Crystal; Space group; Case; Method; Closest carbon–oxygen distance, charge state -4 [Å]; Displacement of C from the lattice site in charge state -4 [Å]; Closest carbon–oxygen distance, charge state -5 [Å]; Displacement of C from the lattice site in charge state -5 [Å]
rhombohedral YOF; R-3m; C on Y's site; HSE; 1.33; 2.01; 1.61; 2.28